DFT results

Li4AgCuBi2 in #160, neutral silver-on-copper antisite, supercell size: 32 atoms, reference: pure elements by GGA-PBE -> defect formation energy -0.27 eV
NiZnSn2 in #164 by GGA-PBEsol -> lowest zone-center optical phonon frequency (negative if imaginary) 120.5 cm^-1
epsilon-TiH2 in I4/mmm, (101) surface, 7.6 Å film by DFT-LDA -> near-Fermi-level density of states (DOS, window half-width ≈ 0.2 eV) 0.533 states/eV per atom
Heusler FeCo2In in Fm-3m, (110) surface, 4.2 Å film by PW91 (remark: doubtful: it includes the strain energy of another functional's geometry) -> surface energy per unit area 1.48 J m⁻²
Sc5AlN6 in #12, hafnium incorporated on the scandium sublattice (site 1 of 3), 1-in-15 replacement by DFT-LDA -> a-axis lattice constant 10.25 Å, lattice parameter b 3.095 Å, c lattice constant 8.780 Å, mean distance between the dopant and its 6 nearest neighbours 2.180 Å, ΔV_atom/V_atom -0.022 %
W2MoO9 in #164 by optB88-vdW -> calculated E_gap 0.20 eV
2H-tantalum disulphide in #194, two-dimensional crystal, 2 monolayers by r2SCAN+D3(BJ)-ATM -> cleaving energy 0.33 J m⁻²
Ti2Se3S, sheet by GFN1-xTB (tight binding) (remark: doubtful: the cell and its end members may not have kept one structure) -> mixing enthalpy ΔH_mix with respect to TiS2 and TiSe2 in the same 2D structure -10.52 meV atom⁻¹
zinc-blende gallium bismide in #216 by r²SCAN -> near-Fermi-level density of states (DOS, window half-width ≈ 0.4 eV) 0.088 states/eV per atom
trigonal elemental selenium, arsenic at a substitutional site, 1-in-27 replacement by r2SCAN+rVV10 -> calculated largest energy gap near the Fermi level 0.514 eV, calculated E_LUMO − E_HOMO 0.000 eV [experimental value: undoped Se (P3121): band gap 1.8 eV (0 K)]
TiNbRu2 (110) in #225, film thickness 6.6 Å by DFT-LDA -> electron work function 4.80 eV
CdZn2S3 in #119, arsenic incorporated on the sulfur sublattice (next to 2 Cd and 2 Zn), 1-in-15 replacement by DFT-LDA -> net spin magnetic moment per cell 1 Bohr magnetons, highest spin magnetic moment among all atomic sites 0.441 Bohr magnetons